DFT results

[DFT (PBE)] lead cadmium selenide (Pb6CdSe7) in R-3m, no. 166: hole mass (harmonic mean over directions) = 0.145 m_e
[optB88-vdW] B2 ZrZn: density of states within about 0.2 eV of the Fermi level = 0.330 states/eV per atom, mean Fermi velocity = 3.176 10⁵ m/s, shear modulus (Hill average) = 39.04 GPa, Young's modulus (Hill average) = 104.4 GPa, elastic constant C11 = 131.9 GPa, elastic constant C12 = 93.73 GPa
[DFT (PBE)] ordered MnGa0.6Al0.4 in C2/m, no. 12, moments aligned ferromagnetically: volume = 13.3 Å³/atom
[LAK] Pd8Ge3Si in P-6m2, on the lattice of Ni8Ge3Si: density of states within about 0.4 eV of the Fermi level = 0.289 states/eV per atom
[r2SCAN+D3(BJ)] MoReS2Se2 in P3m1: formation energy = -0.57 eV/atom
[PET-OMat-S (machine-learned potential)] magnesium cadmium mercury telluride (MgCd2HgTe4) in Pm, no. 6: bulk modulus = 34 GPa
[GFN1-xTB (tight binding)] Ga4N3As in Pmm2, no. 25: volume = 15.2 Å³/atom
[PBE+U] LiNi2SbO4 in P4/nmm, no. 129: volume = 13.0 Å³/atom